surface reaction MoBr4(ads) + BH2(ads) → MoBr3(ads) + BH2Br(ads) on Mo(110) by harmonic transition-state theory on optB88-vdW//rev-vdW-DF2 (remark: the same calculation in rev-vdW-DF2 missed its lab check on barriers; only an estimate, as no saddle converged; a reactant or product has no intact minimum; further bonds break past the saddle) => log10 of the forward rate constant in s⁻¹ at 200 °C, per site at unit coverages 3.8, log10 of the forward rate constant in s⁻¹ at 300 °C, per site at unit coverages 5.1, log10 of the forward rate constant in s⁻¹ at 400 °C, per site at unit coverages 6.1
reaction RuCp2* → Ru(Cp)* + (Cp)* on Ru(0001) precovered with 1.9 (Cp) per nm², slab cell with a surface area of 1.59 nm² by harmonic transition-state theory on RPBE//rev-vdW-DF2 (remark: DFT didn't follow the whole path; may be too fast, as any rise to the separated fragments isn't counted; the reactant is unbound in this method, so this means little) => 200 °C forward rate constant, log10(k/s⁻¹) -11.0, 300 °C forward rate constant, log10(k/s⁻¹) -6.9, 400 °C forward rate constant, log10(k/s⁻¹) -4.0
Rh(C2H4)(CO)2* fragmentation step giving Rh(CO)2* + C2H4* on an Rh(111) slab by harmonic transition-state theory on optB88-vdW//rev-vdW-DF2 (remark: the same calculation in rev-vdW-DF2 missed its lab check on barriers; DFT didn't follow the whole path) => 200 °C forward rate constant, log10(k/s⁻¹) 5.7, 300 °C forward rate constant, log10(k/s⁻¹) 7.0, 400 °C forward rate constant, log10(k/s⁻¹) 7.9, 300 °C reverse rate constant per site at unit coverages, log10(k/s⁻¹) 8.3
reaction hfac* → CHC(CF3)O* + CF3CO* on Ir(111), hfac: hexafluoroacetylacetonate by harmonic transition-state theory on r2SCAN+rVV10//rev-vdW-DF2 (remark: the same calculation in rev-vdW-DF2 missed its lab check on barriers) => 200 °C forward rate constant, log10(k/s⁻¹) 7.6, 300 °C forward rate constant, log10(k/s⁻¹) 8.6, 400 °C forward rate constant, log10(k/s⁻¹) 9.4, 300 °C reverse rate constant per site at unit coverages, log10(k/s⁻¹) 4.7